First-principles data

r²SCAN gives the (001) face of iron monoaluminide (FeAl) (Imma) (film thickness 8.2 Å) a net moment of 1.24 μB/atom.
MACE-MPA-0 (machine-learned potential) predicts that Au substituting for Ru (next to 8 Al, 2 Co, 1 Ni and 3 Ru) in Ru3CoNi2Al6 (Amm2) (1 in 6) has a substitution energy of 0.74 eV.
GGA-PBEsol predicts that Be_Ga in hexagonal GaInO3 (P63/mmc) (on 1 of 6 sublattice sites) has a largest spin moment on one atom of 0.229 μB.
GGA-PBEsol predicts that CuIr2Ta (I4/mmm) has a bulk modulus of 291 GPa.